First-principles data

At the HSE06-D3(BJ)//r2SCAN+rVV10 level, the reaction SiH3Me → SiH2Me* + H* (opening one of the surface's Si-Si bonds; SiH3Me = methylsilane) on dimerized Si(100)-(2×1) surface saturated with one H atom per dimer atom (1.18 nm² cell) (remark: not checked against measurements) shows a reaction energy from the separated reactants to the adsorbed products of -0.38 eV. According to ωB97M-V//ωB97X-D3(BJ), gaseous V(OH)3⁻ (quartet, anion of: trihydroxovanadium) (remark: the doublet is spin-contaminated, so the true gap may differ much) has a change in electronic energy from quartet to doublet of 0.49 eV. At the B2GP-PLYP-D3(BJ)//ωB97X-D3(BJ) level, the gas-phase DEA reaction ZrF3(OH) + e⁻ → ZrF2(OH) + F⁻ (remark: not checked against measurements) shows a thermodynamic threshold (T = 0 K) of 3.35 eV. At the r2SCAN+rVV10 level, Al/Ta co-substituted HfO2 (monoclinic, P21/c) with cation fractions of 12.5% and 12.5%, respectively (stress-free, one quasi-random Hf24Al4Ta4O64 cell) (remark: not checked against measurements) shows a shortest axis of the pseudocubic unit cell of 5.037 Å, an intermediate edge length of the pseudocubic cell of 5.065 Å and a longest edge of the pseudocubic cell of 5.270 Å. According to PBEsol ΔSCF on HSE06 geometries, a Si atom (bonded to 4 N at 1.71 to 1.84 Å; 3.1 Å from the defect's centre; 6.9 Å into the amorphous Si3N4 from the interface) at an N vacancy (charge -2; spin moment 1 μB; 4.6 Å into the amorphous Si3N4 from the interface) in a stack of SiO2 on Si3N4 (remark: atoms' shifts narrowly missed their lab check; one small model of the interface; atoms move off their sites; the frozen core made Si's shifts 12% too large in test molecules) has a ΔE_init(Si 2p) relative to the mean binding energy inside defect-free a-Si3N4 of -0.66 eV and a final-state term in ΔEB(Si 2p), taking the interior mean of the defect-free amorphous Si3N4 as zero of -0.07 eV. According to r2SCAN+rVV10, one Y atom on ideal, vacancy-free freestanding monolayer graphene (at the transition state for passing through) has a vertical distance from the sheet midplane of 0.14 Å, a Bader partial charge of yttrium of 1.91 e, a Hirshfeld magnetic moment of Y of 0.01 μ_B, a net spin moment of 1 μ_B, a shortest Y-C distance of 2.14 Å and a deformation energy of the sheet of 14.86 eV. At the HSE06 on r2SCAN geometries level, an O atom (bonded to 1 In and 2 Ga; 2.57 Å from the defect) at an O vacancy holding two H (charge 0; as two H on metals; the missing O was bonded to 1 In, 2 Ga and 1 Zn; nearest metals Zn at 1.9 Å, Ga at 2.0 Å, In at 2.2 Å, Ga at 3.0 Å and Ga at 3.2 Å) in In-Ga-Zn oxide (amorphous, 1:2:1 metal atomic ratio) (remark: such values missed their lab check; a learned potential made the glass; includes a lasting rearrangement of the glass) shows a C_Q (e²qQ/h) of ¹⁷O of 5.20 MHz. According to CCSD(T)//ωB97X-D3(BJ), the gas-phase dissociative ionization e⁻ + ZnMe(CF3) → Zn(CF3) + CH3⁺ + 2 e⁻ (remark: not checked against measurements) has a thermodynamic threshold (T = 0 K) of 13.07 eV. At the r2SCAN level, yttrium-doped tetragonal ZrO2 (space group P42/nmc) with Y on 12.5% of its cation sites and compensating vacancies on 3.12% of its O sites (clamped to the polar phase's (111) plane at -2% biaxial strain, in its own lowest orientation, one quasi-random Zr28Y4O62 cell) (remark: the same calculation in r2SCAN+rVV10 missed its lab check; the tetragonal cell is distorted, and is tetragonal only on average) shows an εr^S (static, mean) of 34.3, a zero-frequency out-of-plane permittivity, strain-clamped, with the fourfold axis roughly 55° from the film normal of 38.8, a minimum principal value of the static relative permittivity tensor at fixed strain of 27.5, a middle principal static relative permittivity at fixed strain of 35.3 and a largest principal static relative permittivity ε^S of 40.1. According to r2SCAN+rVV10, 1,3-dimethylimidazol-2-ylidene adsorbed on bare Cu(111) (0.88 nm² cell) has an adsorption energy for molecular (undissociated) adsorption, negative if favorable of -1.77 eV. At the HSE06+rVV10 on r2SCAN+rVV10 geometries level, single Ga atom on freestanding pristine monolayer 1H-MoTe2 (where it lands, in a periodic sheet of 63 atoms) shows an ε_HOMO relative to E_vac on the atom's side of -4.52 eV and a LUMO energy relative to the vacuum level on the atom's side of -3.62 eV. At the RPBE//rev-vdW-DF2 level, the surface reaction CH3C(CH)CHC(CH2)CH3_ads → CH3C(CH)CHC(CH)CH3_ads + H_ads on single-crystal Ru(10-15) shows a barrier height from the adsorbed reactant to the transition state of 0.32 eV.